Simulation summary

[r²SCAN] the Σ85 (760)[001] symmetric tilt grain boundary in fcc Al (remark: not checked against measurements): W_sep (perfect crystal, cleaved on the boundary planes) = 2.26 J/m2
[r²SCAN] Σ41 (540)[001] symmetric tilt grain boundary in rock-salt TiN (remark: not checked against measurements): W_sep (perfect crystal, cleaved on the boundary planes) = 5.46 J/m2
[r²SCAN] the Σ83 (735)[11-2] symmetric tilt grain boundary in diamond-cubic Ge (remark: not checked against measurements): W_sep (perfect crystal, cleaved on the boundary planes) = 2.36 J/m2
[r²SCAN] the (31-44) twin boundary in hcp Hf (remark: not checked against measurements): W_sep (perfect crystal, cleaved on the boundary planes) = 4.16 J/m2
[r²SCAN] [1-210]-tilt (30-34) symmetric grain boundary in hexagonal close-packed titanium (remark: not checked against measurements): W_sep (perfect crystal, cleaved on the boundary planes) = 3.93 J/m2
[r²SCAN] Σ5 (110)/(7-10)[001] asymmetric tilt grain boundary in bcc Ta (remark: not checked against measurements): W_sep (perfect crystal, cleaved on the boundary planes) = 5.34 J/m2
[r²SCAN] (11-24)[1-100] symmetric tilt grain boundary in AlB2-type TiB2 (remark: not checked against measurements): W_sep (perfect crystal, cleaved on the boundary planes) = 8.03 J/m2
[r²SCAN] the (311) twin boundary in β-Ga2O3 (remark: not checked against measurements): W_sep (perfect crystal, cleaved on the boundary planes) = 3.18 J/m2
[r²SCAN] the Σ3 (110)/(114)[1-10] asymmetric tilt grain boundary in diamond-cubic C (remark: not checked against measurements): W_sep (perfect crystal, cleaved on the boundary planes) = 11.98 J/m2
[r²SCAN] the Σ19 (331) twin boundary in B20 CoSi (remark: not checked against measurements): W_sep (perfect crystal, cleaved on the boundary planes) = 4.74 J/m2
[r²SCAN] [1-10] symmetric tilt grain boundary Σ19(331) in bcc niobium (remark: not checked against measurements): W_sep (perfect crystal, cleaved on the boundary planes) = 4.87 J/m2
[r²SCAN] the Σ17 (334)[1-10] symmetric tilt grain boundary in fcc Ag (remark: not checked against measurements): W_sep (perfect crystal, cleaved on the boundary planes) = 1.96 J/m2